DFT results

Compound & Symmetry & Theory & Result \\
\hline
YSc$_{6}$Se$_{8}$ & Fm$\bar{3}$m & r2SCAN & ε$_{2}$^inter(3 eV) 5.2; ε$_{2}$^inter(5 eV) 8.4 \\
LaMn2Al9 & P6/mmm & r2SCAN & ε$_{2}$^inter(0.5 eV) 45; ε$_{2}$^inter(0.75 eV) 35; ε$_{2}$^inter(1 eV) 30; ε$_{2}$^inter(1.25 eV) 32; ε$_{2}$^inter(1.5 eV) 31; ε$_{2}$^inter(2 eV) 31 \\
NbRh & Pmma & r2SCAN & ε$_{2}$^inter(0.5 eV) 59; ε$_{2}$^inter(0.75 eV) 42; ε$_{2}$^inter(1 eV) 47; ε$_{2}$^inter(1.25 eV) 42; ε$_{2}$^inter(1.5 eV) 30; ε$_{2}$^inter(2 eV) 26 \\
NaAg3Cl6 & Cmmm & r2SCAN+rVV10 & ε$_{2}$^inter(3 eV) 0.99; ε$_{2}$^inter(5 eV) 1.3 \\
Y$_{4}$Ir$_{7}$Si$_{6}$ & Im$\bar{3}$m & r2SCAN & ε$_{2}$^inter(0.5 eV) 48; ε$_{2}$^inter(0.75 eV) 9.2; ε$_{2}$^inter(1 eV) 3.5; ε$_{2}$^inter(1.25 eV) 6.8; ε$_{2}$^inter(1.5 eV) 8.6; ε$_{2}$^inter(2 eV) 12 \\
MgZn$_{4}$Ga & F$\bar{4}$3m & r2SCAN & ε$_{2}$^inter(3 eV) 7.6; ε$_{2}$^inter(5 eV) 1.5 \\
Ir$_{2}$ZrAl & P4/mmm & r2SCAN & ε$_{2}$^inter(0.5 eV) 16; ε$_{2}$^inter(0.75 eV) 12; ε$_{2}$^inter(1 eV) 7.3; ε$_{2}$^inter(1.25 eV) 6.9; ε$_{2}$^inter(1.5 eV) 11; ε$_{2}$^inter(2 eV) 15 \\
Ag$_{4}$TeSe$_{5}$ & I4/m & r2SCAN & ε$_{2}$^inter(3 eV) 8.9; ε$_{2}$^inter(5 eV) 7.4 \\
YSc$_{3}$Al$_{4}$ & Pmma & r2SCAN & ε$_{2}$^inter(3 eV) 15; ε$_{2}$^inter(5 eV) 6.9 \\
Nb$_{3}$C$_{2}$ & Fddd & r2SCAN & ε$_{2}$^inter(0.5 eV) 76; ε$_{2}$^inter(0.75 eV) 38; ε$_{2}$^inter(1 eV) 28; ε$_{2}$^inter(1.25 eV) 27; ε$_{2}$^inter(1.5 eV) 26; ε$_{2}$^inter(2 eV) 22 \\
LaPdZn$_{2}$ & Cmcm & r2SCAN & ε$_{2}$^inter(3 eV) 12; ε$_{2}$^inter(5 eV) 6.0 \\
Sr$_{2}$InBiN & P4/mmm & r2SCAN+rVV10 & ε$_{2}$^inter(3 eV) 9.0; ε$_{2}$^inter(5 eV) 6.1 \\
Mg$_{8}$Pt$_{2}$In & C2/m & r2SCAN & ε$_{2}$^inter(3 eV) 7.8; ε$_{2}$^inter(5 eV) 3.0 \\
YBiTe & P4/nmm & r2SCAN+rVV10 & ε$_{2}$^inter(0.5 eV) 12; ε$_{2}$^inter(0.75 eV) 15; ε$_{2}$^inter(1 eV) 14; ε$_{2}$^inter(1.25 eV) 7.6; ε$_{2}$^inter(1.5 eV) 5.8; ε$_{2}$^inter(2 eV) 5.5 \\
AuCu3-type YTl3 & Pm-3m & r2SCAN & ε$_{2}$^inter(3 eV) 9.6; ε$_{2}$^inter(5 eV) 5.4 \\
HfZr$_{9}$Al$_{2}$ & P4/mmm & r2SCAN & ε$_{2}$^inter(0.5 eV) 96; ε$_{2}$^inter(0.75 eV) 72; ε$_{2}$^inter(1 eV) 55; ε$_{2}$^inter(1.25 eV) 43; ε$_{2}$^inter(1.5 eV) 31; ε$_{2}$^inter(2 eV) 22 \\
BaPd$_{2}$AsP & I4/mmm & r2SCAN & ε$_{2}$^inter(0.5 eV) 32; ε$_{2}$^inter(0.75 eV) 19; ε$_{2}$^inter(1 eV) 14; ε$_{2}$^inter(1.25 eV) 15; ε$_{2}$^inter(1.5 eV) 11; ε$_{2}$^inter(2 eV) 9.6 \\
MgZrCoRh & F-43m & r2SCAN & ε$_{2}$^inter(0.5 eV) 45; ε$_{2}$^inter(0.75 eV) 29; ε$_{2}$^inter(1 eV) 20; ε$_{2}$^inter(1.25 eV) 21; ε$_{2}$^inter(1.5 eV) 23; ε$_{2}$^inter(2 eV) 22 \\
LaCo$_{2}$Sb$_{2}$ & P4/nmm & r2SCAN & ε$_{2}$^inter(3 eV) 12; ε$_{2}$^inter(5 eV) 9.0 \\
Pd7ZnAs2 & I4/mmm & r2SCAN & ε$_{2}$^inter(0.5 eV) 70; ε$_{2}$^inter(0.75 eV) 41; ε$_{2}$^inter(1 eV) 26; ε$_{2}$^inter(1.25 eV) 28; ε$_{2}$^inter(1.5 eV) 29; ε$_{2}$^inter(2 eV) 16 \\
AuF & P21/m & r2SCAN+rVV10 & ε$_{2}$^inter(0.5 eV) 4.7; ε$_{2}$^inter(0.75 eV) 4.1; ε$_{2}$^inter(1 eV) 3.8; ε$_{2}$^inter(1.25 eV) 4.1; ε$_{2}$^inter(1.5 eV) 4.9; ε$_{2}$^inter(2 eV) 8.4 \\
CaAu$_{10}$Ga$_{2}$ & Fmmm & r2SCAN & ε$_{2}$^inter(0.5 eV) 107; ε$_{2}$^inter(0.75 eV) 79; ε$_{2}$^inter(1 eV) 53; ε$_{2}$^inter(1.25 eV) 34; ε$_{2}$^inter(1.5 eV) 25; ε$_{2}$^inter(2 eV) 15 \\
YAl$_{8}$ & I4/mmm & r2SCAN & ε$_{2}$^inter(3 eV) 14; ε$_{2}$^inter(5 eV) 3.1 \\
ScHfCu$_{4}$ & P4/mmm & r2SCAN & ε$_{2}$^inter(3 eV) 12; ε$_{2}$^inter(5 eV) 12 \\